Computed values

## Pb$_{4}$SnSeTe$_{2}$S$_{2}$ [No. 44]
B3LYP results
remark: doubtful: it includes the strain energy of another functional's geometry
energy relative to the composition-weighted average of Pb$_{4}$SnSeTe$_{4}$ and Pb$_{4}$SnSeS$_{4}$ in their Imm2 forms: 33.86 meV atom⁻¹

## Pb4SnSeTeS3 [Imm2]
PET-MAD-S 1.6 (machine-learned potential) results
remark: doubtful: the cell and its end members may not have kept one structure
energy relative to the composition-weighted average of Pb$_{4}$SnSeTe$_{4}$ and Pb$_{4}$SnSeS$_{4}$ in their Imm2 forms: 26.25 meV atom⁻¹